DFT results

the aqueous equilibrium [Zr(C2O4)(OH)2(H2O)3] + C2H2O4 ⇌ [Zr(C2O4)2(H2O)4] + H2O, ligand, in any protonation state: oxalate | PBE0-D3(BJ)/SMD//B3LYP-D4 with 12 explicit outer waters (remark: not checked against measurements, and ωB97M-V/SMD's mean absolute error on binding constants is 1.8 log units) | log_10 K (25 °C) 9.7
aqueous-phase conversion of [WF6(OH)]⁻ to [WF7]⁻ by HF with release of H2O | PBE0-D3(BJ)/SMD//B3LYP-D4 with no outer waters (remark: not checked against measurements, and ωB97M-V/SMD's mean absolute error on binding constants is 8.1 log units) | log_10 K (25 °C) 1.9
formation of [PtCl2(OH)2(H2O)2] and H2O from [PtCl(OH)3(H2O)2], Cl⁻ and H⁺ in aqueous solution | ωB97M-V/SMD//B3LYP-D4 with 12 explicit outer waters (remark: not checked against measurements, and ωB97M-V/SMD's mean absolute error on binding constants is 1.8 log units) | log_10 K (25 °C) 2.6 | ΔG°_rxn(25 °C) -14.8 kJ/mol
formation of [TiOCl2(H2O)3] and H2O from [TiCl(OH)3(H2O)2], Cl⁻ and H⁺ in aqueous solution | PBE0-D3(BJ)/SMD//B3LYP-D4 with no outer waters and a literature proton hydration energy (remark: not checked against measurements, and ωB97M-V/SMD's mean absolute error on binding constants is 8.1 log units; a structure keeps a stray imaginary mode) | log_10 K (25 °C) 7.3
aqueous equilibrium [TaO(OH)4(H2O)]⁻ + C6H8O7 ⇌ [Ta(C6H5O7)(OH)3]⁻ + 3 H2O, ligand, in any protonation state: citrate | r²SCAN-D4/SMD//B3LYP-D4 with no outer waters (remark: not checked against measurements, and ωB97M-V/SMD's mean absolute error on binding constants is 8.1 log units) | log_10 K (25 °C) 21.1
the aqueous equilibrium [Hf(OH)4(H2O)2] + CH4N2O ⇌ [Hf(CH4N2O)(OH)4(H2O)] + H2O, ligand, in any protonation state: urea | ωB97M-V/C-PCM//B3LYP-D4 with no outer waters (remark: not checked against measurements, and ωB97M-V/SMD's mean absolute error on binding constants is 8.1 log units) | log_10 K (25 °C) 3.4
the aqueous equilibrium [Zr(C2H4NO2)(OH)3(H2O)] + C2H5NO2 ⇌ [Zr(C2H4NO2)2(OH)2(H2O)] + H2O, ligand, in any protonation state: glycinate | PBE0-D3(BJ)/SMD//B3LYP-D4 with no outer waters (remark: not checked against measurements, and ωB97M-V/SMD's mean absolute error on binding constants is 8.1 log units) | log_10 K (25 °C) 2.8
ligand exchange [TaO(OH)3(H2O)2] + C4H7NO4 → [Ta(C4H5NO4)(OH)3] + 3 H2O in water, ligand, in any protonation state: L-aspartate | ωB97M-V/SMD//B3LYP-D4 with 12 explicit outer waters (remark: not checked against measurements, and ωB97M-V/SMD's mean absolute error on binding constants is 1.8 log units) | log_10 K (25 °C) 3.4 | ΔG°_rxn(25 °C) -19.4 kJ/mol
aqueous speciation reaction [TiF2(OH)2(H2O)2] + HF = [TiF3(OH)(H2O)2] + H2O | r²SCAN-D4/SMD//B3LYP-D4 with no outer waters (remark: not checked against measurements, and ωB97M-V/SMD's mean absolute error on binding constants is 8.1 log units) | log_10 K (25 °C) 9.1
the aqueous equilibrium [VO2(H2O)4]⁺ + H3PO4 ⇌ [VO2(H3PO4)(H2O)3]⁺ + H2O, ligand, in any protonation state: phosphate | DLPNO-CCSD(T)/CBS//B3LYP-D4 plus ωB97M-V/SMD solvation with no outer waters (remark: not checked against measurements, and ωB97M-V/SMD's mean absolute error on binding constants is 8.1 log units) | log_10 K (25 °C) -0.4
the aqueous equilibrium [Hf(OH)6]²⁻ + C6H8O7 ⇌ [Hf(C6H5O7)(OH)3]²⁻ + 3 H2O, ligand, in any protonation state: citrate | LC-ωPBE-D3(BJ)/SMD//B3LYP-D4 with no outer waters (remark: not checked against measurements, and ωB97M-V/SMD's mean absolute error on binding constants is 8.1 log units) | log_10 K (25 °C) 31.4
aqueous equilibrium [SbCl(OH)2] + Cl⁻ + H⁺ ⇌ [SbCl2(OH)(H2O)] | ωB97M-V/C-PCM//B3LYP-D4 with no outer waters and a literature proton hydration energy (remark: not checked against measurements, and ωB97M-V/SMD's mean absolute error on binding constants is 8.1 log units) | log_10 K (25 °C) 2.4
aqueous-phase conversion of [B(OH)4]⁻ to [B(H3SiO4)(OH)3]⁻ by H4SiO4 with release of H2O, ligand, in any protonation state: silicate | PBE0-D3(BJ)/SMD//B3LYP-D4 with 12 explicit outer waters (remark: not checked against measurements, and ωB97M-V/SMD's mean absolute error on binding constants is 1.8 log units) | log_10 K (25 °C) 1.1
the aqueous equilibrium [MoF5(OH)]⁻ + HF ⇌ [MoF6]⁻ + H2O | r²SCAN-D4/SMD//B3LYP-D4 with no outer waters (remark: not checked against measurements, and ωB97M-V/SMD's mean absolute error on binding constants is 8.1 log units) | log_10 K (25 °C) 4.8
the aqueous equilibrium [As(OH)3] + C2H2O4 ⇌ [As(C2O4)(OH)] + 2 H2O, ligand, in any protonation state: oxalate | DLPNO-CCSD(T)/CBS//B3LYP-D4 plus ωB97M-V/SMD solvation with no outer waters (remark: not checked against measurements, and ωB97M-V/SMD's mean absolute error on binding constants is 8.1 log units) | log_10 K (25 °C) 1.3
aqueous equilibrium [WO3(OH)]⁻ + C2H5NO2 ⇌ [WO2(C2H4NO2)(OH)2]⁻, ligand, in any protonation state: glycinate | ωB97M-V/SMD//B3LYP-D4 with 12 explicit outer waters (remark: not checked against measurements, and ωB97M-V/SMD's mean absolute error on binding constants is 1.8 log units) | log_10 K (25 °C) 4.4 | ΔG°_rxn(25 °C) -25.2 kJ/mol
the aqueous equilibrium [Zr(OH)4(H2O)2] + CH3O3S⁻ + H⁺ ⇌ [Zr(CH3O3S)(OH)3(H2O)2] + H2O, ligand, in any protonation state: methanesulfonate | ωB97M-V/SMD//B3LYP-D4 with 12 explicit outer waters plus a DLPNO-CCSD(T) correction found without them (remark: not checked against measurements, and ωB97M-V/SMD's mean absolute error on binding constants is 1.8 log units) | log_10 K (25 °C) 5.4
aqueous-phase conversion of [B(OH)4]⁻ to [BF(OH)3]⁻ by HF with release of H2O | ωB97M-V/SMD//B3LYP-D4 with no outer waters (remark: not checked against measurements, and ωB97M-V/SMD's mean absolute error on binding constants is 8.1 log units) | log_10 K (25 °C) 10.3 | ΔG°_rxn(25 °C) -58.7 kJ/mol
aqueous equilibrium [Hf(OH)2(H2O)6]²⁺ + Cl⁻ + H⁺ ⇌ [HfCl(OH)(H2O)6]²⁺ + H2O | PBE0-D3(BJ)/SMD//B3LYP-D4 with no outer waters and a literature proton hydration energy (remark: not checked against measurements, and ωB97M-V/SMD's mean absolute error on binding constants is 8.1 log units) | log_10 K (25 °C) 8.2
binding of HF to [WF5(OH)] in water to give [WF6(H2O)] | ωB97M-V/SMD//B3LYP-D4 with no outer waters (remark: not checked against measurements, and ωB97M-V/SMD's mean absolute error on binding constants is 8.1 log units) | log_10 K (25 °C) -4.1 | ΔG°_rxn(25 °C) 23.6 kJ/mol
the aqueous equilibrium [Zr(OH)4(H2O)2] + C5H8O2 ⇌ [Zr(C5H7O2)(OH)3(H2O)] + 2 H2O, ligand, in any protonation state: acetylacetonate | r²SCAN-D4/SMD//B3LYP-D4 with no outer waters (remark: not checked against measurements, and ωB97M-V/SMD's mean absolute error on binding constants is 8.1 log units) | log_10 K (25 °C) 10.2
ligand exchange [Ti(OH)4(H2O)2] + C3H7NO2 → [Ti(C3H6NO2)(OH)3(H2O)] + 2 H2O in water, ligand, in any protonation state: L-alaninate | r²SCAN-D4/SMD//B3LYP-D4 with 12 explicit outer waters (remark: not checked against measurements, and ωB97M-V/SMD's mean absolute error on binding constants is 1.8 log units) | log_10 K (25 °C) 4.4
aqueous equilibrium [VO2F2]⁻ + HF + H2O ⇌ [VOF3(OH)(H2O)]⁻ | LC-ωPBE-D3(BJ)/SMD//B3LYP-D4 with no outer waters (remark: not checked against measurements, and ωB97M-V/SMD's mean absolute error on binding constants is 8.1 log units) | log_10 K (25 °C) -2.8
ligand exchange [Zr(OH)4(H2O)2] + C3H7NO2 → [Zr(C3H6NO2)(OH)3(H2O)] + 2 H2O in water, ligand, in any protonation state: L-alaninate | LC-ωPBE-D3(BJ)/SMD//B3LYP-D4 with no outer waters (remark: not checked against measurements, and ωB97M-V/SMD's mean absolute error on binding constants is 8.1 log units) | log_10 K (25 °C) 7.6